[PBE0-D3(BJ)] gas-phase reaction Zr(CH2tBu)(NMe2)3 → Zr(NMe2)3 + CH2tBu (remark: not checked against measurements): ΔH_diss(298 K) of the bond = 282.4 kJ/mol, entropy change of the reaction at 298 K and 1 bar = 199 J/(mol K)
[ωB97M-V//PBE0-D3(BJ)] gas-phase reaction Bi(iBu)Cl2 → BiCl2 + iBu (remark: not checked against measurements): ΔH_diss(298 K) of the bond = 203.1 kJ/mol, reaction free energy at 298 K and 1 bar = 148 kJ/mol, reaction free energy at 500 K and 1 bar = 107 kJ/mol, reaction free energy at 700 K and 1 bar = 67 kJ/mol
[ωB97M-V//PBE0-D3(BJ)] the gas-phase reaction Hf(NMe2)(OH)3 → Hf(OH)3 + NMe2 (remark: not checked against measurements): ΔH_diss(298 K) of the bond = 375.3 kJ/mol, reaction free energy at 298 K and 1 bar = 325 kJ/mol, reaction free energy at 500 K and 1 bar = 291 kJ/mol, reaction free energy at 700 K and 1 bar = 257 kJ/mol
[CCSD(T)//PBE0-D3(BJ)] gas-phase reaction BCl2(SH) → BCl2 + SH (remark: not checked against measurements): ΔH_diss(298 K) of the bond = 432.9 kJ/mol
[ωB97M-V//PBE0-D3(BJ)] gas-phase reaction Zr(iPr)4 → Zr(iPr)3 + iPr (remark: not checked against measurements): ΔH_diss(298 K) of the bond = 271.3 kJ/mol, reaction free energy at 298 K and 1 bar = 218 kJ/mol, reaction free energy at 500 K and 1 bar = 179 kJ/mol, reaction free energy at 700 K and 1 bar = 140 kJ/mol
[r2SCAN-D4//PBE0-D3(BJ)] the gas-phase reaction Rh(CO)3(NO) → Rh(CO)3 + NO (remark: not checked against measurements): ΔH_diss(298 K) of the bond = 190.4 kJ/mol
[PBE0-D3(BJ)] gas-phase reaction MoMeF5 → MoF5 + Me: ΔH_diss(298 K) of the bond = 106.5 kJ/mol, entropy change of the reaction at 298 K and 1 bar = 178 J/(mol K)
[ωB97M-V//PBE0-D3(BJ)] gas-phase reaction Ge(tfac)2 → Ge(tfac) + tfac, tfac: trifluoroacetylacetonato (remark: not checked against measurements): ΔH_diss(298 K) of the bond = 337.5 kJ/mol, reaction free energy at 298 K and 1 bar = 275 kJ/mol, reaction free energy at 500 K and 1 bar = 229 kJ/mol, reaction free energy at 700 K and 1 bar = 183 kJ/mol